First-principles data

cubic SnGe (tin germanide) [F-43m]
functional: DFT-PBEsol
density of states within about 0.4 eV of the Fermi energy: 0.069 states/eV per atom

monoclinic TiMo3Te8 (titanium molybdenum telluride) [Pm]
functional: PBE+D3(BJ)
density of states within about 0.4 eV of the Fermi energy: 0.445 states/eV per atom

NbMoCN [R3m], O substituting for N, 25% O
functional: optB88-vdW
density of states within about 0.4 eV of the Fermi energy: 0.403 states/eV per atom

orthorhombic intermetallic W2CoNi [Pmmm]
functional: DFT (LDA)
density of states within about 0.4 eV of the Fermi energy: 0.781 states/eV per atom